First-principles data

formula  system  method  remark  indium 3d5/2 ionisation energy referred to the adsorbate-free surface's vacuum level after calibration against a single measured line [eV]
bare, unpassivated amorphous InGaZnO4  In atom (bonded to 2 C and N, and to O of the surface) of intact adsorbed (3-dimethylaminopropyl)dimethylindium, adsorbed at an areal density of 0.86/nm²  r²SCAN ΔSCF on r²SCAN+rVV10 geometries  its lab check passed, but had no case like this; one small patch, and a learned potential made the glass; partly dissociated, with a bond stretched by over 18%; its calibration, in a metal, may not carry over; at best metastable, as a reacted form is lower  450.80